{"compound": "rhombohedral Ru3IrO8", "space_group": "R-3", "method": "r2SCAN+SOC", "remark": "doubtful: the average over energy may be far from the value at the Fermi level itself, and can even change the other way", "density of states within about 0.4 eV of the Fermi level [states/eV per atom]": 0.473}